Simulation summary

| crystal | space group | method | remark | result |
|---|---|---|---|---|
| CeK₃Pm₂Se₆ | C2/m | r2SCAN+rVV10 | 4f levels left out | E_above_hull 0.0 meV atom⁻¹; crystal density 4.65 g cm⁻³; net magnetic moment excluding Pm 4f moments 1 μB per formula unit |
| F₂FrI | R3̄m | r2SCAN meta-GGA | - | principal EFG component Vzz at the F site 16.3 ×10²¹ V/m²; electric field gradient asymmetry η at the fluorine nucleus 0.00 |
| La₃Se₅ | P6₃/mcm | r2SCAN+rVV10 | - | E_form -2.2 eV atom⁻¹ |
| C14H4Br10 | P-1 | r2SCAN+rVV10 shifted to the HSE06 gap | - | n∞ 1.96; high-frequency dielectric constant ε∞ 3.83; n at 589 nm 2.02; static electronic birefringence 0.478; birefringence at 589 nm 0.539; νd 21 |
| CdGeO3 | C2/c | r2SCAN meta-GGA | - | C46 1.7 GPa |
| GaIr₃Zn₂ | Cmmm | r2SCAN meta-GGA | - | unscreened intraband plasma energy 7.13 eV; smallest principal value of unscreened ħω_p 7.06 eV; lowest bulk plasmon energy 20.05 eV; αs (opaque sample) 37 %; luminous transmittance of a 10 nm thick film 37 %; energy width ΔE of the hyperbolic window 0.00 eV |
| AlLaOY₂ | P4/mmm | r2SCAN meta-GGA | - | Fermi-level density of states 0.60 per eV per atom |
| Al₃Ca₂Ir₂Zn | Cm | r2SCAN meta-GGA | - | small-sphere absorption in water over the 400–700 nm range 22 μm²/μm³; small-sphere absorption in water over the 700–1350 nm range 6.1 μm²/μm³ |
| RhRuScY | P4mm | r2SCAN meta-GGA | - | E_form -0.7 eV atom⁻¹ |
| AgBr₃GaI | P1 | r2SCAN+rVV10 | - | C44 7.6 GPa; C55 8.7 GPa; C66 5.3 GPa; C14 0.0 GPa; C15 -1.4 GPa; C16 -1.8 GPa |
| Cu₄Gd₃Ge₄ | Immm | r2SCAN meta-GGA | - | nearest-neighbour Cu–Ge distance 2.48 Å; nearest-neighbour Gd–Ge distance 2.95 Å |
| Ir₇Mn | Fm3̄m | r2SCAN meta-GGA | - | closest Ir–Ir contact distance 2.71 Å; nearest-neighbour Mn–Ir distance 2.71 Å |
| BaSrCu4Si2 | P-6m2 | r2SCAN meta-GGA | - | principal EFG component Vzz at the Ba site -17.6 ×10²¹ V/m²; electric field gradient asymmetry η at the barium nucleus 0.00; absolute value of eQV_zz/h at the barium nucleus 100 MHz; highest nuclear quadrupole resonance frequency of barium 50.1 MHz; principal EFG component Vzz at the Sr site -6.79 ×10²¹ V/m²; electric field gradient asymmetry η at the strontium nucleus 0.00 |
| BiCu₂O₃ | P2₁/c | r2SCAN meta-GGA | - | calculated E_CBM − E_VBM in the gapped spin channel 2.27 eV |
| As₂FeO₈Y | I4̄m2 | r2SCAN+U | - | electron DOS effective mass 16 m0; CB effective density of states at 300 K 1.6e+21 cm⁻³; splitting between the lowest CB and the next like-spin CB 0.00 eV; effective mass of a hole (m*h) 3.4 m0; mh* (DOS) 5.6 m0; Nv at 300 K 3.3e+20 cm⁻³ |
| GaPd₃ | I4/mcm | r2SCAN meta-GGA | - | interband contribution to ε2 at 3 eV 11; interband contribution to ε2 at 5 eV 7.5 |
| Ca2TlN | Cmcm | r2SCAN meta-GGA | - | reflectance at 450 nm 37 %; reflectance at 550 nm 39 %; reflectance at 633 nm 51 %; reflectance at 650 nm 54 % |
| MnO₅Ta | Pnma | r2SCAN+U | - | average volume of manganese atoms by Bader partitioning 7.9 Å^3; average volume of tantalum atoms by Bader partitioning 9.1 Å^3; average volume of oxygen atoms by Bader partitioning 16.8 Å^3 |
| Ag₅F₈Sr | I4̄m2 | r2SCAN meta-GGA | - | conduction-band effective mass parallel to the ab plane 2.8 m0; effective electron mass in the c direction 14 m0 |
| GaPt₂Ta | P6₃/mmc | r2SCAN meta-GGA | - | absolute value of eQV_zz/h at the gallium nucleus 50.1 MHz; highest nuclear quadrupole resonance frequency of gallium 25.1 MHz |
| Ag₂Lu | I4/mmm | r2SCAN meta-GGA | - | average interband contribution to Im(ε) in the 800–2500 nm range 14 |
| Ca8Mg5Fe2Si16O48 | C2 | r2SCAN+U | - | mh* along b 22 m0 |
| AcAgCr₂O₈ | P3̄m1 | r2SCAN meta-GGA | - | E_above_hull 14 meV atom⁻¹; cohesive energy per atom 5.11 eV atom⁻¹; crystal density 4.76 g cm⁻³; ΔHf (incl. SOC) -2.104 eV atom⁻¹ |
| Sb₂Se | P3̄m1 | r2SCAN+rVV10 | - | per-atom electron population of the occupied Sb(5s) states 1.8; normalized first moment of the occupied Sb 5s projected density of states about EF -9.23 eV; per-atom electron population of the occupied Sb(5p) states 2.9; normalized first moment of the occupied Sb 5p projected density of states about EF -3.64 eV; per-atom electron population of the occupied Se(4p) states 4.4; normalized first moment of the occupied Se 4p projected density of states about EF -3.62 eV |
| AgLa₂O₂ | I4/mmm | r2SCAN meta-GGA | - | C11 120 GPa; C12 44.0 GPa; C13 34.9 GPa; C33 90.6 GPa; C44 8.2 GPa; C66 52.4 GPa |
| Au₄CaSc₂Zn | R3̄m | r2SCAN meta-GGA | - | mean atomic volume 20 Å³/atom |
| AgSn₃Y₅ | P6₃/mcm | r2SCAN meta-GGA | - | E_form -0.8 eV atom⁻¹ |
| AuS₅Y₇ | Cmcm | HSE06 hybrid DFT | - | calculated SOC-corrected band gap 0.00 eV |
| LaO₈V₂Y | I4̄m2 | r2SCAN meta-GGA | - | VB1–VB2 splitting 0.00 eV |
| Fe₂O₄Y | P1̄ | r2SCAN+U | - | modulus of rigidity 57.1 GPa; E-modulus 153 GPa; Poisson's ratio ν 0.34; crystal density 4.97 g cm⁻³; inverse volume compressibility 157 GPa; universal anisotropy index A^U 0.12 |
| Ca₂Ge₄MgPt₃ | P4̄m2 | r2SCAN meta-GGA | - | ρλ along the worst axis 17.5 ×10⁻¹⁶ Ω m² |
| VCoRuSn | F-43m | r2SCAN meta-GGA | - | E_form -0.2 eV atom⁻¹ |